Computed values

Crystal  Space group  Case  Method  Remark  Result
Mg₁₄InSn  P4/mmm, tetragonal  point defect Ga_Mg (site 2 of 5), 1 in 28  PBEsol  -  substitution energy -0.30 eV
HfRuCoAl  F-43m  (110) surface, 4.3 Å film  r2SCAN  doubtful  density of electronic states g(E) within roughly 0.2 eV on either side of the Fermi level 0.817 states/eV per atom
CaIrIn₄  Pmma, orthorhombic  (001) slab, 14.9 Å film  HSEsol  doubtful: it includes the strain energy of another functional's geometry  γ_surf 1.07 J/m2
CaScCu2Ge2  P-3m1  neutral Cu-on-Sc antisite, 24-atom cell, from the pure elements  PET-MAD-S 1.6 (machine-learned potential)  -  formation energy 2.94 eV
RbLiBr₂  P4/nmm, tetragonal  (100) slab, 10.0 Å film  WC  doubtful: it includes the strain energy of another functional's geometry  γ_surf 0.15 J/m2
MgGd₃AlS₇  P6₃, hexagonal  -  HISS  -  calculated largest energy gap near the Fermi level 3.783 eV; calculated highest occupied to lowest unoccupied eigenvalue gap 3.783 eV; highest spin moment of any atom 7.013 μ_B
Hf3RhCo2Al3  P-62m  -  PBEsol  -  second-order elastic constant C33 192.2 GPa; second-order elastic constant C44 98.32 GPa; isotropic Poisson ratio (VRH) 0.325; longitudinal wave velocity of the polycrystalline aggregate 5.019 km/s; polycrystalline shear wave velocity 2.555 km/s; Debye temperature (elastic) 341.6 K
AuCuSi₂  P2/m, monoclinic  point defect Si_Cu×, 32-atom cell  PBEsol  -  maximum displacement of a host atom from its unrelaxed position 0.432 Å